First-principles data

r2SCAN with HSE06 band edges predicts that an oxygen-site vacancy (V(O)) in Bi₆SeO₁₂ in No. 148 (18f (0.04, 0.16, 0.89), at equilibrium with the competing phases the host would decompose into) (remark: further charges may be stable) has a defect formation energy at mid-gap of 0.11 eV.
r2SCAN with HSE06 band edges gives antisite antimony on the lanthanum sublattice (Sb(La)) in LaSbO₄ in No. 14 (optimal growth conditions for forming the defect) (remark: further charges may be stable) a defect formation energy at mid-gap of 0.65 eV.
r2SCAN with HSE06 band edges gives Be on In's site in ZnInGaO4 in R3m (in the growth that favours it most) (remark: further charges may be stable) a defect formation energy at mid-gap of 3.10 eV.
r2SCAN with HSE06 band edges predicts that phosphorus-site silicon (Si(P)) in Li₃P₇ in No. 19 (under growth conditions most conducive to the defect, on the 4a site at (0.03, 0.94, 0.57)) (remark: further charges may be stable) has a defect formation energy at mid-gap of 1.11 eV.
r2SCAN with HSE06 band edges gives antisite fluorine on the selenium sublattice (F(Se)) in BaAgSeF in No. 129 (optimal growth conditions for forming the defect) (remark: further charges may be stable) a defect formation energy at mid-gap of 1.97 eV.
r2SCAN with HSE06 band edges predicts that an oxygen-site vacancy (V(O)) in Ca₂Zr₃O₈ in No. 12 (4i site, fractional coordinates 0.4, 0, 0.57, growth regime where this defect forms most readily) (remark: further charges may be stable) has a defect formation energy at mid-gap of -0.90 eV.
r2SCAN with HSE06 band edges predicts that Mg on Na's site in Na5Hf2F13 in C2/m (site 4i at 0.16 0 0.43, in the growth that favours it most) (remark: further charges may be stable) has a defect formation energy at mid-gap of -1.52 eV.
r2SCAN+rVV10 with HSE06 band edges gives Bi vacancy in BiCuS2 in Pnma (in the growth that favours it most) (remark: further charges may be stable) a defect formation energy at mid-gap of 1.84 eV.